Simulation summary

With rev-vdW-DF2, we obtain for PdWS3Se (space group P3m1) (at 3 GPa) a volume of 18 Å³/atom. Calculations on trigonal SnSSe (space group #164) (-2.4% biaxial strain in the (0001) plane) with r2SCAN+D3(BJ) yield a volume of 24 Å³/atom. Calculations on NbWNiSi6 (space group I4mm) with DFT (PBE) yield a volume of 14 Å³/atom. Calculations on monoclinic ordered PdNi3Ge0.5Si3.5 (space group #6) with MACE-MPA-0 (machine-learned potential) yield a volume of 13 Å³/atom. With DFT (PBEsol), we obtain for cubic AlTiCo (space group #216) a volume of 16 Å³/atom. Calculations on monoclinic ZrHf2S6 (space group #12) (-1.5% biaxial strain in the (001) plane) with PBE+D3(BJ) yield a volume of 21 Å³/atom. Calculations on tetragonal ordered Hf0.25Zr0.75S2 (space group #121) (at 0.5 GPa) with GFN1-xTB (tight binding) yield a volume of 21 Å³/atom. With DFT (PBE), we obtain for trigonal Hg2Cd4SSe5 (space group #156) (+1.6% biaxial strain in the (11-20) plane) a volume of 30 Å³/atom.